Al substituting for Si near the SiO2/Al0.25Ga0.75N interfaces on both polar faces, 5.9 Å into amorphous SiO2 from interface 1 (metal-polar Al0.25Ga0.75N(0001)/SiO2), site bonded to 4 O | HSE06 (remark: one site in one model) | net spin magnetic moment in charge state +1: 0.00 μB | nearest-neighbour distance of the Al atom (Al–O), q = +1: 1.670 Å | partial charge of the aluminum atom from intrinsic atomic orbitals, charge state +1: 1.47 e
a single W adatom on two layers of pseudomorphic W on Ta(110) | transition-state theory on r2SCAN+rVV10 (remark: not checked against measurements; the added element's arrangement is assumed) | k_hop per path along the easiest direction (T = 25 °C): 7e-06 s⁻¹ | k_hop per path along the easiest direction (T = 100 °C): 0.021 s⁻¹ | k_hop per path along the easiest direction (T = 250 °C): 200 s⁻¹ | k_hop per path along the easiest direction (T = 400 °C): 32000 s⁻¹
model-3 Si dangling bond (back-bonds: 2 Si, 1 O) near SiO2 on Si(001), 0.7 Å into the Si from interface 2, total charge 0, reaction: Si-H + HF → Si-F + H2 | HISS + transition-state theory with a kT/h prefactor (remark: one path at one site in one model; an end point may not be fully relaxed; not checked against measurements) | decadic logarithm of the forward rate constant in 1/s, corrected for zero-point energy, at 125 °C: -3.8 | decadic logarithm of the forward rate constant in 1/s, corrected for zero-point energy, at 400 °C: 3.2
gaseous CBr2I2, name: dibromodiiodomethane | G0W0@ωB97X-D3(BJ)//ωB97X-D3(BJ) (remark: not checked against measurements) | binding energy of occupied level 11, counted from the highest, with levels of like energy grouped: 21.8 eV | binding energy of occupied level 12, counted from the highest, with levels of like energy grouped: 22.9 eV | binding energy of occupied level 13, counted from the highest, with levels of like energy grouped: 24.8 eV | binding energy of occupied level 14, counted from the highest, with levels of like energy grouped: 26.9 eV
distorted, bare (100) slab of cubic TaN, N atom (bonded to 2 H and N, and to Ta of the surface; one of 2 alike) of intact adsorbed N2H4, adsorbed at an areal density of 0.65/nm² | RPBE ΔSCF on r2SCAN+rVV10 geometries (remark: not checked against measurements; the thin slab distorts; the surface is metastable, as it has a lower form; the slab is probably too thin, so it may be 0.4 eV off) | N 1s CLS (reference: N bonded to 2 H and N in N2H4 gas, adsorbate-free surface WF added): -1.05 eV
amorphous Ga-Zn-O with Ga:Zn = 5:1, O atom (bonded to 2 Ga; to 2 Ga and 1 Zn without the defect; 1.55 Å from the defect) at interstitial H (charge -1; as a hydroxyl; nearest metals Ga at 2.3 Å, Ga at 2.4 Å, Ga at 2.4 Å, Zn at 2.7 Å and Ga at 3.1 Å) | r2SCAN (remark: not checked against measurements; a learned potential made the glass; metals trap two of the electrons; includes a lasting rearrangement of the glass; without the cell's charged background, about 0.2 eV higher per unit of positive charge; with the core hole its sign may differ) | O 1s binding energy shift in the initial-state approximation, relative to the O mean in the pristine film: -0.55 eV | O 1s binding energy shift in the initial-state approximation, relative to the same atom without the defect: -0.25 eV
O vacancy near the interface of SiO2 on Si0.75Ge0.25(110) at the in-plane lattice constant of Si, 0.1 Å into the Si0.75Ge0.25 from interface 1, total charge 0, reaction: Si-Si + H2 → Si-H + H-Si | r2SCAN (remark: one path at one site in one model; not checked against measurements) | EIS relative to neutral site + H2(g): 0.04 eV | transition-state energy relative to the isolated neutral site and gas-phase H2: 2.24 eV | energy of the final state with respect to the neutral site plus free H2: -0.17 eV
HfF4(100) plus one HfF4 unit, added Hf atom (originally bonded to 6 F) carrying 2 NMe2 (the surface has 2 F fewer), 1.52 nm² supercell | r2SCAN+rVV10 | Bader charge q of the hafnium atom: 2.63 e | total ligand charge from Bader analysis: -0.97 e | Δz(Hf), outward positive: 0.09 Å | shortest bond length between the Hf atom and the surface: 2.13 Å | number of surface bonds retained by the Hf atom: 4
sapphire (alumina), Y replacing Al next to Ca replacing Al (YAl–CaAl), charge 0, spin 1/2, about C1 symmetry, nucleus: Y with 8 O at 2.07 to 3.00 Å, part of the defect, 4.13 Å from the atom with the most spin | HSE06 (remark: the isotropic part lacks core polarization) | A_iso(⁸⁹Y): -11.8 MHz | ⁸⁹Y dipolar hyperfine coupling constant T (A∥ = A_iso + 2T): -4.19 MHz
C-type yttrium oxide, Zn replacing Y (ZnY), yttrium site having 6 oxygen neighbours, mean distance 2.28 Å, excess of spin-up over spin-down worth 0 μB at charge -1 and 1 μB at charge -2 | DD-r2SCAN (remark: it has rearranged away from the named sites; one charge is never the lowest (negative U); such values missed their lab check) | Franck-Condon photoionization energy for electron release from charge -2: 2.34 eV
commensurately strained Al0.25Ga0.75N on (0001) GaN, Al atom (bonded to 4 N at 1.84 to 2.21 Å; 2.7 Å from the defect's centre; 3.4 Å into the Al0.25Ga0.75N from the interface at the Ga face (0001) of GaN) at an N vacancy (charge +3; 6.1 Å into the Al0.25Ga0.75N from the interface at the Ga face (0001) of GaN) in a stack | HSE06 ΔSCF (remark: atoms' shifts narrowly missed their lab check; one small model of the interface; the alloy is an ordered stand-in; the frozen core made Al's shifts 12% off in test molecules) | Al 2p chemical shift relative to the same atom in the absence of the defect: 1.57 eV
TaN(001)/a-HfO2/TaN(001) MIM structure with 4.8 added oxygen atoms per nm², Ta atom (bonded to 5 N at 2.21 to 2.26 Å and 1 Ta at 2.87 Å; 3.0 Å from the defect's centre; 2.1 Å into the electrode from the electrode's outer plane) at O on N's site (0.9 Å outside the electrode's outer plane) in a stack | PBEsol ΔSCF on r2SCAN geometries (remark: atoms' shifts narrowly missed their lab check; one small model of the interface; the stack has a lower, rebuilt form) | Ta 4f chemical shift relative to the same atom in the absence of the defect: -0.26 eV | initial-state term of ΔEB(Ta 4f) relative to the same atom in the defect-free model: -0.27 eV | contribution of final-state screening to the tantalum 4f XPS shift compared with the same atom without the defect: 0.01 eV
amorphous In-Ga-Zn oxide (In:Ga:Zn = 3:2:1), In atom (bonded to 5 O; 3.48 Å from the defect) at an O vacancy holding one H (charge -1; as H on metal; the missing O was bonded to 3 In; nearest metals In at 1.9 Å, In at 2.0 Å, In at 2.4 Å, In at 3.0 Å and Ga at 3.5 Å) | HSE06 on r2SCAN geometries (remark: such values missed their lab check, which had only other elements; a learned potential made the glass; metals trap two of the electrons, and in HSE06 such forms are almost never as stable as charge +1) | ¹¹⁵In C_Q: -107 MHz
amorphous TiSi2O6 network, one Xe atom, site of lowest insertion energy in one supercell, nearest atom of the unperturbed glass 2.59 Å from its center, tightest contact Xe–O 2.99 Å | rev-vdW-DF2 on r2SCAN+rVV10 geometries (remark: not checked against measurements; a learned potential made the glass; bonds of the glass change; counted from a lower form of the glass) | solution energy (relative to the free gas, negative if bound): 0.58 eV
indium gallium zinc oxide (R3m), Si replacing Zn (SiZn), ordered host, defect in charge state +2 | HSE06 (partly with r2SCAN force constants) + T-matrix (remark: not checked against measurements; the defect's scattering is probably a little low; a charged defect's resonance can depend on the cell's size; the real, disordered material conducts heat much less well) | lowest resonance frequency of phonon scattering from scattering phase shifts, sharp and broad resonances alike: 2.1 THz
the reaction H2* → 2 H* on Ir(211) precovered with 2.2 (Cp) per nm², 1.82 nm² cell | RPBE//rev-vdW-DF2 (remark: the saddle is mainly another motion than the bond's breaking; the clean surface's value is doubtful; the clean surface's cell may differ in width) | transition-state destabilisation relative to the clean surface, both energies referenced to the gas (positive = less stable): -0.03 eV